{"formula": "HgSbTeF7", "sg": "No. 2", "xc": "r2SCAN+rVV10", "energy of formation [eV per atom]": -2.07}
{"formula": "VMnO4", "sg": "No. 15", "xc": "r2SCAN+U", "energy of formation [eV per atom]": -2.21}
{"formula": "Fe2Ge", "sg": "No. 57", "xc": "r²SCAN", "energy of formation [eV per atom]": 0.04}
{"formula": "BiOs4ReTi6", "sg": "No. 129", "xc": "r²SCAN", "energy of formation [eV per atom]": -0.57}